Simulation summary

[hybrid DFT (HSE06)] KCuPaS3 in Cmcm: calculated bandgap energy = 2.08 eV
[r2SCAN shifted to the HSE06 gap + spin-orbit coupling] LaBi2TaO7 in Imma: RI (long-wavelength limit) = 2.41, electronic dielectric constant = 5.80, n(589 nm) = 2.56, Δn (long-wavelength limit) = 0.052, double refraction for 589 nm light = 0.089, photon energy at which the direct absorption coefficient reaches 1 μm⁻¹ = 2.54 eV
[r2SCAN+rVV10] Fr2Fe3S4 in Ibam: volume per atom = 24.8 A^3/atom
[DFT (r2SCAN)] VFeCoIr in Pmmm: Ir 5d orbital occupancy per atom = 8.1, mean energy of the filled iridium 5d states measured from the Fermi level = -3.59 eV
[DFT (r2SCAN)] SrGdAl3O7 melilite in Cmm2: ΔE_hull = 11 meV per atom, atomization energy per atom = 6.46 eV atom⁻¹, calculated density = 4.63 g cm⁻³
[DFT (r2SCAN)] ordered TiGa0.5Al1.5 in Cmmm: DOS at E_F = 0.40 per eV per atom
[DFT (r2SCAN)] Sc2IrPt in P4/mmm: colour parameter L* = 76, a* (CIELAB colour) = 3, CIE b* = 25, chroma C* = 25
[r2SCAN+rVV10] Ca11GaSb9 in Iba2: centroid of the occupied Sb 5p PDOS (E_VBM = 0) = -1.82 eV
[DFT (r2SCAN)] Sr2IrZn7 in P-4m2: R at λ = 450 nm = 58 %, R at λ = 550 nm = 66 %, R at λ = 633 nm = 70 %, R at λ = 650 nm = 70 %
[r2SCAN+rVV10 shifted to the HSE06 gap] C14H14MoO6 in P-1: photon energy at which the direct absorption coefficient reaches 1 μm⁻¹ = 3.49 eV, calculated excess of the optical onset over the energy gap = 0.02 eV, photon energy at which the direct absorption coefficient reaches 10 μm⁻¹ = 4.26 eV, α_dir(589 nm) = 0.00 per μm, maximum theoretical PV efficiency for a 0.5-micrometer-thick absorber (direct absorption only) = 0.7 %
[DFT (r2SCAN)] Pd6AuSb2 in C2/m: interband ε_2 at 3 eV = 10, interband ε_2 at 5 eV = 7.3
[r2SCAN+rVV10] RbScSe4 in P4/nbm: main component V_zz of the EFG tensor at Rb = -4.29 ×10²¹ V/m², asymmetry parameter of the electric field gradient at Rb = 0.00, Rb quadrupolar coupling constant C_Q (absolute value) = 13.9 MHz, position of the highest-frequency peak in the rubidium NQR spectrum = 6.93 MHz, main component V_zz of the EFG tensor at Sc = 1.23 ×10²¹ V/m², asymmetry parameter of the electric field gradient at Sc = 0.00
[DFT (r2SCAN)] PtInGe in C2/m: interband ε_2 at 0.5 eV = 34, interband ε_2 at 0.75 eV = 19, interband ε_2 at 1 eV = 24, interband ε_2 at 1.25 eV = 23, interband ε_2 at 1.5 eV = 26, interband ε_2 at 2 eV = 23
[DFT (r2SCAN)] NbMnRuAl in F-43m: interband ε_2 at 0.5 eV = 60, interband ε_2 at 0.75 eV = 49, interband ε_2 at 1 eV = 29, interband ε_2 at 1.25 eV = 21, interband ε_2 at 1.5 eV = 25, interband ε_2 at 2 eV = 23
[hybrid DFT (HSE06)] C6H6MnN4S2 in P21/c: calculated bandgap energy = 4.47 eV
[DFT (r2SCAN)] CaRhGa in Pnma: interband ε_2 at 0.5 eV = 59, interband ε_2 at 0.75 eV = 40, interband ε_2 at 1 eV = 29, interband ε_2 at 1.25 eV = 24, interband ε_2 at 1.5 eV = 22, interband ε_2 at 2 eV = 18
[DFT (r2SCAN)] YAg2SnS4 in I-4m2: shortest Ag–S distance = 2.72 angstrom, shortest Sn–S distance = 2.72 angstrom, shortest Y–S distance = 2.72 angstrom
[DFT (r2SCAN)] Ba8Cu8O19 in P1: Ba 5p orbital occupancy per atom = 5.9, mean energy of the filled barium 5p states measured from the Fermi level = -11.60 eV, Cu 3d orbital occupancy per atom = 9.1, mean energy of the filled copper 3d states measured from the Fermi level = -3.50 eV, O 2p orbital occupancy per atom = 5.2, mean energy of the filled oxygen 2p states measured from the Fermi level = -2.93 eV
[hybrid DFT (HSE06)] Sc4V2O9 in P-3c1: calculated bandgap energy = 2.95 eV
[r2SCAN + spin-orbit coupling] WCrMnGa in F-43m: spin-only saturation magnetization μ₀M_s = 0.45 T
[hybrid DFT (HSE06)] Ru2O5 in C2/c: calculated bandgap energy = 1.10 eV
[DFT (r2SCAN)] Cu2Au3Zn3 in P-62m: volume per atom = 15.3 A^3/atom
[r2SCAN+U] Li5PuO5 in C2/m: maximum spin moment within an atomic sphere = 2.72 μB
[DFT (r2SCAN)] Sc2Cu2Ga in P4/mbm: compression modulus = 98 GPa
[r2SCAN + spin-orbit coupling] Hg(AsF6)F in P21/c: valence-band spin splitting = 0.00 meV, spin-splitting coefficient α_VB = 0.00 eV Å, conduction-band spin splitting Δ_c = 0.00 meV, spin-splitting strength α in the conduction band = 0.00 eV Å
[hybrid DFT (HSE06)] C8H6Mn2O6S3 in P21/m: calculated minimum direct energy gap = 3.72 eV, bandgap calculated with spin–orbit coupling (SOC) = 3.69 eV
[r2SCAN+rVV10] LiSrGdTe3 in Cmcm: formation energy = -1.66 eV atom⁻¹
[r2SCAN+rVV10] C9H8AgN5O3S2 in P21: main component V_zz of the EFG tensor at Ag = -11.3 ×10²¹ V/m², asymmetry parameter of the electric field gradient at Ag = 0.76
[DFT (r2SCAN)] AgSO4 in P-1: Ag 4d orbital occupancy per atom = 9.4, centroid of the occupied Ag 4d PDOS (E_VBM = 0) = -2.83 eV, S 3p orbital occupancy per atom = 1.2, centroid of the occupied S 3p PDOS (E_VBM = 0) = -6.79 eV, O 2p orbital occupancy per atom = 4.8, centroid of the occupied O 2p PDOS (E_VBM = 0) = -3.66 eV
[DFT (r2SCAN)] Sc4IrCu2Al in R-3m: stiffness coefficient c11 = 173 GPa, stiffness coefficient c12 = 85.4 GPa, stiffness coefficient c13 = 58.4 GPa, stiffness coefficient c33 = 199 GPa, stiffness coefficient c44 = 45.5 GPa, stiffness coefficient c14 = -12.3 GPa
[DFT (r2SCAN)] Sr3BiO3Cl3 in Pnma: hole effective mass along the c axis = 10 m_e, hole mass along the b-axis = 13 m_e, hole mass along the a-axis = 24 m_e
[DFT (r2SCAN)] La2Pd2GeBi in P-6m2: interband ε_2 at 3 eV = 11, interband ε_2 at 5 eV = 7.8